First-principles data

crystal & space group & functional & result \\
\hline
RbNa2SbF6 & R3 & r2SCAN & electrons per atom (filled shells, F 2p) 5.7; band centre from the valence band top (filled shells, F 2p) -3.04 eV \\
B$_{2}$BaIrRh & I$\bar{4}$m2, No. 119 & r2SCAN & electrons per atom (filled shells, Ba 5p) 6.0; band centre from the Fermi level (filled shells, Ba 5p) -13.73 eV; electrons per atom (filled shells, Rh 4d) 8.2; band centre from the Fermi level (filled shells, Rh 4d) -3.50 eV; electrons per atom (filled shells, Ir 5d) 7.9; band centre from the Fermi level (filled shells, Ir 5d) -3.80 eV \\
AgGe$_{4}$La$_{2}$Pd$_{3}$ & P$\bar{4}$m2, No. 115 & r2SCAN & electrons per atom (filled shells, Ag 4d) 9.7; band centre from the Fermi level (filled shells, Ag 4d) -5.26 eV; electrons per atom (filled shells, Ge 4s) 1.4; band centre from the Fermi level (filled shells, Ge 4s) -8.69 eV; electrons per atom (filled shells, Ge 4p) 2.8; band centre from the Fermi level (filled shells, Ge 4p) -2.95 eV \\
RbBiNb2O7 & Pmc21 & r2SCAN & mean Bader basin volume (Rb) 26.8 Å³; mean Bader basin volume (Bi) 16.9 Å³; mean Bader basin volume (Nb) 9.6 Å³; mean Bader basin volume (O) 14.8 Å³ \\